formula, symmetry, method, remark, result
Mg6GeO8, Fm-3m, MVS, -, harmonic average of the effective mass of holes over crystal directions 2.493 m_e
monoclinic ordered Ba0.5Sr1.5MgAsP, No. 8, GGA-PBEsol, -, harmonic average of the effective mass of holes over crystal directions 0.426 m_e; maximum zone-centre vibrational frequency of the computational cell 311.3 cm-1; mixing energy relative to BaSr3Mg2As4 and BaSr3Mg2P4 in the Cm structure -4.591 meV atom⁻¹
orthorhombic ordered GaP0.8As0.2, No. 44, r²SCAN, -, harmonic average of the effective mass of holes over crystal directions 0.248 m_e
monoclinic Cl2Cs2HfI4, No. 12, HSE, -, harmonic average of the effective mass of holes over crystal directions 1.500 m_e; maximum zone-centre vibrational frequency of the computational cell 289.8 cm-1
cubic LiRhSbY, No. 216, r²SCAN, -, harmonic average of the effective mass of holes over crystal directions 0.262 m_e
tetragonal ordered Al2CS0.5Se0.5, No. 82, r²SCAN, -, harmonic average of the effective mass of holes over crystal directions 0.465 m_e
double perovskite CaF6He2Zr, -, GGA-PBEsol, doubtful, harmonic average of the effective mass of holes over crystal directions 4.559 m_e
tetragonal ordered In0.2Al0.8Sb, No. 119, GGA-PBEsol, -, harmonic average of the effective mass of holes over crystal directions 0.150 m_e; GH 27.10 GPa; Young's modulus (Voigt–Reuss–Hill average) 69.16 GPa; second-order elastic constant C11 93.00 GPa; second-order elastic constant C12 22.91 GPa
monoclinic AgPO3 (silver metaphosphate), No. 12, DFT-LDA, doubtful, harmonic average of the effective mass of holes over crystal directions 1.093 m_e
monoclinic CdCu2SSe3Sn, No. 8, HSE, -, harmonic average of the effective mass of holes over crystal directions 0.417 m_e; mixing energy relative to Cu2CdSnSe4 and Cu2CdSnS4 in the I-42m structure 2.590 meV atom⁻¹
orthorhombic Br3ClGeK2, No. 71, AM05, -, harmonic average of the effective mass of holes over crystal directions 0.159 m_e
LiScNiPb, F-43m, GGA-PBEsol, -, harmonic average of the effective mass of holes over crystal directions 0.350 m_e; GH 58.05 GPa; Young's modulus (Voigt–Reuss–Hill average) 143.5 GPa; second-order elastic constant C11 145.6 GPa; second-order elastic constant C12 62.82 GPa